{"compound": "As4HgSi2Zn", "space_group": "I-4", "method": "r2SCAN with spin-orbit coupling", "split-off energy of the valence edge in r2SCAN [eV]": 0.329, "spin splitting at the valence edge in r2SCAN [meV]": 0.000, "linear coefficient of the valence edge's spin splitting in r2SCAN [eV Å]": 0.22, "share of Rashba's pattern in the valence edge's spins in r2SCAN [%]": 0.00, "share of the valence edge's spins on one axis in r2SCAN [%]": 50}
{"compound": "wurtzite BeTe", "method": "r2SCAN with spin-orbit coupling", "split-off energy of the valence edge in r2SCAN [eV]": 0.943, "spin splitting at the valence edge in r2SCAN [meV]": 0.000, "linear coefficient of the valence edge's spin splitting in r2SCAN [eV Å]": 0.00, "share of Rashba's pattern in the valence edge's spins in r2SCAN [%]": 0.00, "spin splitting at the conduction edge in r2SCAN [meV]": 0.000}
{"compound": "AlAsBeS4Zn3", "space_group": "P1", "method": "r2SCAN with spin-orbit coupling", "split-off energy of the valence edge in r2SCAN [eV]": 0.133, "spin splitting at the valence edge in r2SCAN [meV]": 8, "linear coefficient of the valence edge's spin splitting in r2SCAN [eV Å]": 0.15, "share of Rashba's pattern in the valence edge's spins in r2SCAN [%]": 27, "share of the valence edge's spins on one axis in r2SCAN [%]": 91}
{"compound": "ordered Ga0.5Al0.5Sb", "space_group": "I-42d", "method": "r2SCAN with spin-orbit coupling", "split-off energy of the valence edge in r2SCAN [eV]": 0.681, "spin splitting at the valence edge in r2SCAN [meV]": 0.000, "linear coefficient of the valence edge's spin splitting in r2SCAN [eV Å]": 0.03, "share of Rashba's pattern in the valence edge's spins in r2SCAN [%]": 0.00, "spin splitting at the conduction edge in r2SCAN [meV]": 11}